amorphous In-Ga-Zn-O (In:Ga:Zn = 2:1:3), In atom (neighbours O at 2.08, 2.25, 2.26, 2.27 and 2.29 Å; H at 1.97 Å; nearest metal Zn at 2.91 Å; 1.97 Å from the defect) at an O vacancy holding one H (charge -1; as H on metal; the missing O was bonded to 3 In and 1 Zn; nearest metals In at 2.0 Å, In at 2.1 Å, Zn at 2.4 Å, Zn at 3.2 Å and Zn at 3.2 Å) | HSE06 ΔSCF on r2SCAN geometries (remark: not checked against measurements; a learned potential made the glass; it may ionize in a larger cell; metals trap two of the electrons, and in HSE06 such forms are almost never as stable as charge +1; includes a lasting rearrangement of the glass; without the cell's charged background, about 0.2 eV higher per unit of positive charge) | EB(In 3d) − ⟨EB(In 3d, defect-free film)⟩: -0.01 eV
amorphous In-Ga-Zn-O (In:Ga:Zn = 1:1:4), In atom (neighbours O at 2.11, 2.12, 2.14, 2.18 and 2.24 Å; nearest metal Zn at 3.13 Å; 2.67 Å from the defect) at interstitial H (charge +1; as a hydroxyl; nearest metals Zn at 2.4 Å, Zn at 2.4 Å, Zn at 2.4 Å, Zn at 2.6 Å and In at 2.7 Å) | LAK ΔSCF on r2SCAN geometries (remark: not checked against measurements; a learned potential made the glass; includes a lasting rearrangement of the glass; without the cell's charged background, about 0.2 eV higher per unit of positive charge) | EB(In 3d) − ⟨EB(In 3d, defect-free film)⟩: 0.28 eV
non-crystalline In-Zn oxide of metal composition In:Zn = 5:1, In atom (neighbours O at 2.05, 2.07, 2.09, 2.24 and 2.47 Å; nearest metal In at 3.13 Å), defect-free, melt-quenched sample 7 | LAK ΔSCF on r2SCAN geometries (remark: not checked against measurements; a learned potential made the glass) | EB(In 3d) − ⟨EB(In 3d, defect-free film)⟩: 0.28 eV
cadmium telluride, P–In complex (P_Te–In_Cd), charge 0, atom: In with 1 P at 2.51 Å and 3 Te at 2.87 Å, part of the defect | PBEsol ΔSCF on r2SCAN geometries (remark: such values missed their lab check, which had only other elements) | ΔEB(In 3d) relative to In_Cd (q = +1): -0.48 eV
amorphous In-Ga oxide (In:Ga = 1:1), In atom (with a share of the trapped electrons; neighbours O at 2.17, 2.18, 2.18 and 2.24 Å; nearest metal Ga at 3.09 Å; 1.96 Å from the defect) at an O vacancy (charge 0; the missing O was bonded to 3 In and 1 Ga; nearest metals Ga at 1.5 Å, In at 2.0 Å, In at 2.4 Å, In at 2.5 Å and Ga at 3.5 Å) | LAK ΔSCF on r2SCAN geometries (remark: not checked against measurements; a learned potential made the glass) | EB(In 3d) − ⟨EB(In 3d, defect-free film)⟩: -0.36 eV
a-HfO2-coated a-InGa3Zn2O8, In atom (bonded to 3 O at 2.08 to 2.16 Å and 1 N at 2.16 Å; bonded to the added N; 6.0 Å into the amorphous InGa3Zn2O8 from the other interface) at an O vacancy with added N (charge -1; 6.2 Å into the amorphous InGa3Zn2O8 from the interface) in a stack | PBEsol ΔSCF on HSE06 geometries (remark: atoms' shifts narrowly missed their lab check; one small model of the interface; includes a wider rearrangement of the stack) | ΔEB(In 3d) referenced to the average line position inside the a-InGa3Zn2O8 layer without the defect: -0.06 eV | In 3d core-level shift in the initial-state approximation, relative to the average for atoms inside the amorphous InGa3Zn2O8 in the absence of the defect: 0.07 eV | final-state contribution to the In 3d core-level shift relative to the mean line inside defect-free amorphous InGa3Zn2O8: -0.13 eV
non-crystalline In-Ga oxide of metal composition In:Ga = 3:1, In atom (with a share of the trapped electrons; neighbours O at 2.15, 2.17, 2.21 and 2.27 Å; nearest metal In at 3.02 Å; 1.74 Å from the defect) at an O vacancy holding one H (charge -1; as H on metal; the missing O was bonded to 4 In; nearest metals In at 1.7 Å, In at 2.3 Å, In at 2.4 Å, In at 2.7 Å and In at 3.2 Å) | LAK ΔSCF on r2SCAN geometries (remark: not checked against measurements; a learned potential made the glass; it may ionize in a larger cell; metals trap two of the electrons, and in HSE06 such forms are almost never as stable as charge +1; without the cell's charged background, about 0.2 eV higher per unit of positive charge) | EB(In 3d) − ⟨EB(In 3d, defect-free film)⟩: -0.61 eV
non-crystalline In-Zn oxide of metal composition In:Zn = 1:2, In atom (with a share of the trapped electrons; neighbours O at 2.21, 2.24, 2.31 and 2.33 Å; nearest metal In at 3.16 Å; 3.2 Å from the defect) at interstitial H (charge -1; as a hydroxyl; nearest metals Zn at 2.2 Å, Zn at 2.4 Å, Zn at 2.5 Å, Zn at 2.5 Å and Zn at 2.6 Å) | r2SCAN ΔSCF (remark: not checked against measurements; a learned potential made the glass; it may ionize in a larger cell; metals trap two of the electrons, and in HSE06 such forms are almost never as stable as charge +1; includes a lasting rearrangement of the glass; without the cell's charged background, about 0.2 eV higher per unit of positive charge) | EB(In 3d) − ⟨EB(In 3d, defect-free film)⟩: -0.58 eV
non-crystalline In-Zn oxide of metal composition In:Zn = 2:1, In atom (neighbours O at 2.06, 2.07, 2.13, 2.17 and 2.30 Å; nearest metal In at 3.19 Å; 2.55 Å from the defect) at interstitial H (charge +1; as a hydroxyl; nearest metals In at 2.6 Å, In at 2.6 Å, In at 2.9 Å, In at 3.4 Å and In at 3.5 Å) | LAK ΔSCF on r2SCAN geometries (remark: not checked against measurements; a learned potential made the glass; without the cell's charged background, about 0.2 eV higher per unit of positive charge) | EB(In 3d) − ⟨EB(In 3d, defect-free film)⟩: -0.15 eV
amorphous In-Ga-Zn oxide (In:Ga:Zn = 2:1:2), In atom (neighbours O at 2.08, 2.26, 2.27, 2.28 and 2.31 Å; H at 1.83 Å; nearest metal Ga at 3.22 Å; 1.83 Å from the defect) at interstitial H (charge -1; as H on metal; nearest metals In at 1.8 Å, In at 2.2 Å, Ga at 2.7 Å, Zn at 2.8 Å and Ga at 2.9 Å) | HSE06 ΔSCF on r2SCAN geometries (remark: not checked against measurements; a learned potential made the glass; usually not the lowest form at this charge; without the cell's charged background, about 0.2 eV higher per unit of positive charge) | EB(In 3d) − ⟨EB(In 3d, defect-free film)⟩: -0.14 eV
non-crystalline In-Ga oxide of metal composition In:Ga = 1:2, metal with a share of the trapped electrons at an O vacancy holding one H (charge -1; with two electrons trapped on metals) | r2SCAN ΔSCF (remark: not checked against measurements; a learned potential made the glass; without the cell's charged background, about 0.2 eV higher per unit of positive charge; some sites may ionize in a larger cell; some sites aren't minima in HSE06; some sites include a lasting rearrangement of the glass; most sites are probably less stable than at charge +1) | mean In 3d core-level binding-energy shift over 28 In sites (relative to the In mean in the defect-free film): -0.49 eV | lowest In 3d binding energy shift among 28 In sites with respect to the In average in the defect-free film: -1.09 eV | highest In 3d core-level shift among 28 In sites, relative to the mean In 3d binding energy of the defect-free film: 0.08 eV | site-averaged In 3d CLS in 3-fold oxygen coordination (5 sites, site BE minus mean In BE in the defect-free film): -0.55 eV | site-averaged In 3d CLS in 4-fold oxygen coordination (13 sites, site BE minus mean In BE in the defect-free film): -0.46 eV | site-averaged In 3d CLS in 5-fold oxygen coordination (6 sites, site BE minus mean In BE in the defect-free film): -0.50 eV
amorphous In-Ga-Zn oxide (In:Ga:Zn = 3:1:2), metal with a share of the trapped electrons at an O vacancy (charge 0) | LAK ΔSCF on r2SCAN geometries (remark: not checked against measurements; a learned potential made the glass; some sites may ionize in a larger cell; some sites include a lasting rearrangement of the glass) | mean In 3d core-level binding-energy shift over 31 In sites (relative to the In mean in the defect-free film): -0.35 eV | lowest In 3d binding energy shift among 31 In sites with respect to the In average in the defect-free film: -0.81 eV | highest In 3d core-level shift among 31 In sites, relative to the mean In 3d binding energy of the defect-free film: 0.05 eV | 1σ spread of the In 3d core-level binding-energy shift over 31 sites where that atom is In: 0.22 eV | site-averaged In 3d CLS in 3-fold oxygen coordination (6 sites, site BE minus mean In BE in the defect-free film): -0.39 eV | site-averaged In 3d CLS in 4-fold oxygen coordination (14 sites, site BE minus mean In BE in the defect-free film): -0.37 eV
amorphous InGaZnO4 quenched at 3 K/ps, In atom (with a share of the trapped electrons; neighbours O at 2.05, 2.20 and 2.29 Å; H at 1.79 Å; nearest metal In at 2.85 Å; 1.79 Å from the defect) at an O vacancy with one H 2.9 Å away (charge -1; as H on metal; the missing O was bonded to 3 In; the metals nearest to the vacant site are In at 1.9 Å, In at 1.9 Å, In at 2.0 Å, Zn at 2.9 Å and Ga at 3.5 Å) | r2SCAN ΔSCF (remark: not checked against measurements; a learned potential made the glass; metals trap two of the electrons, and in HSE06 such forms are almost never as stable as charge +1; includes a lasting rearrangement of the glass; without the cell's charged background, about 0.2 eV higher per unit of positive charge) | EB(In 3d) − ⟨EB(In 3d, defect-free film)⟩: -0.26 eV
amorphous In-Ga-Zn oxide (In:Ga:Zn = 1:4:1), In atom (neighbours O at 2.07, 2.17, 2.27, 2.32 and 2.46 Å; H at 1.75 Å; nearest metal Ga at 2.98 Å; 1.75 Å from the defect) at interstitial H (charge -1; as H on metal; nearest metals In at 1.7 Å, Ga at 2.6 Å, In at 2.7 Å, Ga at 2.8 Å and Zn at 2.8 Å) | r2SCAN ΔSCF (remark: not checked against measurements; a learned potential made the glass; usually not the lowest form at this charge; without the cell's charged background, about 0.2 eV higher per unit of positive charge) | EB(In 3d) − ⟨EB(In 3d, defect-free film)⟩: -0.44 eV
a-Al2O3-coated a-In3GaZn2O8, In atom (bonded to 5 O at 2.05 to 2.36 Å; 3.3 Å from the defect's centre; 0.4 Å into the amorphous In3GaZn2O8 from the interface) at C on O's site with added H (charge +7; 0.6 Å into the amorphous In3GaZn2O8 from the interface) in a stack | r2SCAN ΔSCF on HSE06 geometries (remark: atoms' shifts narrowly missed their lab check; one small model of the interface; includes a wider rearrangement of the stack; an unsure alignment; atoms move off their sites) | XPS binding-energy shift of In 3d from the same atom's defect-free value: 1.21 eV
amorphous In-Ga-Zn oxide (In:Ga:Zn = 10:1:1), In atom (neighbours O at 2.11, 2.16, 2.18 and 2.22 Å; H at 1.76 Å; nearest metal In at 3.09 Å; 1.76 Å from the defect) at an O vacancy with one H 2.3 Å away (charge -1; as H on metal; the missing O was bonded to 3 In; the metals nearest to the vacant site are In at 1.5 Å, In at 1.9 Å, In at 2.3 Å, In at 3.1 Å and In at 3.5 Å) | LAK ΔSCF on r2SCAN geometries (remark: not checked against measurements; a learned potential made the glass; it may ionize in a larger cell; metals trap two of the electrons, and in HSE06 such forms are almost never as stable as charge +1; without the cell's charged background, about 0.2 eV higher per unit of positive charge) | EB(In 3d) − ⟨EB(In 3d, defect-free film)⟩: -0.19 eV